{"formula": "gas-phase reaction SnH3(NMe2) → SnH4 + MeN=CH2", "xc": "transition-state theory on r2SCAN-D4//PBE0-D3(BJ)", "remark": "not checked against measurements", "log10 of the high-pressure rate constant in s⁻¹ (200 °C)": -14.1, "log10 of the high-pressure rate constant in s⁻¹ (300 °C)": -9.3, "log10 of the high-pressure rate constant in s⁻¹ (400 °C)": -5.9}
{"formula": "gas-phase reaction Al(NEtMe)3 → AlH(NEtMe)2 + MeN=CHMe", "xc": "transition-state theory on CCSD(T)//PBE0-D3(BJ)", "remark": "not checked against measurements", "log10 of the high-pressure rate constant in s⁻¹ (200 °C)": -5.4, "log10 of the high-pressure rate constant in s⁻¹ (300 °C)": -2.2, "log10 of the high-pressure rate constant in s⁻¹ (400 °C)": 0.1}
{"formula": "gas-phase reaction Zr(NHtBu)4 → Zr(NH2)(NHtBu)3 + Me2C=CH2", "xc": "transition-state theory on ωB97M-V//PBE0-D3(BJ)", "remark": "not checked against measurements", "log10 of the high-pressure rate constant in s⁻¹ (200 °C)": -17.8, "log10 of the high-pressure rate constant in s⁻¹ (300 °C)": -12.3, "log10 of the high-pressure rate constant in s⁻¹ (400 °C)": -8.5}
{"formula": "the gas-phase reaction GaH2(SiH3) → GaH + SiH4", "xc": "transition-state theory on r2SCAN-D4//PBE0-D3(BJ)", "remark": "not checked against measurements", "log10 of the high-pressure rate constant in s⁻¹ (200 °C)": -3.5, "log10 of the high-pressure rate constant in s⁻¹ (300 °C)": -0.7, "log10 of the high-pressure rate constant in s⁻¹ (400 °C)": 1.2}